Calculated properties

| compound | space group | method | result |
|---|---|---|---|
| YbPdGe2 | Immm | DFT (r2SCAN) | interband ε2 (0.5 eV) 76; interband ε2 (0.75 eV) 56; interband ε2 (1 eV) 31; interband ε2 (1.25 eV) 27; interband ε2 (1.5 eV) 25; interband ε2 (2 eV) 17 |
| Nb3AsP6O24 | R3 | DFT (r2SCAN) | energy above hull 0.0 meV/atom; cohesive energy 5.70 eV/atom; density 3.17 g/cm³ |
| lithium orthoantimonate (Li3SbO4) | P2/c | DFT (r2SCAN) | distance to the next valence band 0.00 eV |
| EuAgSb | P63/mmc | r²SCAN+rVV10 | mean Bader charge (Eu) 1.34 e; mean Bader charge (Ag) -0.38 e; mean Bader charge (Sb) -0.97 e |
| Hg2PdF6 | P42/mnm | DFT (r2SCAN) | nearest neighbours (Pd–F) 2.16 Å; nearest neighbours (Hg–F) 2.27 Å |
| SrAgIn | Imm2 | DFT (r2SCAN) | mean Bader basin volume (Sr) 21.0 Å³; mean Bader basin volume (Ag) 29.8 Å³; mean Bader basin volume (In) 31.9 Å³ |
| C6H18AsCl2NSi2 | P-1 | r²SCAN+rVV10 | energy above hull 91 meV/atom; cohesive energy 3.94 eV/atom; density 1.52 g/cm³ |
| MnPd4Sb | C2/m | DFT (r2SCAN) | resistivity times mean free path along worst axis 15.7 ×10⁻¹⁶ Ω m²; spin polarisation of current 18 % |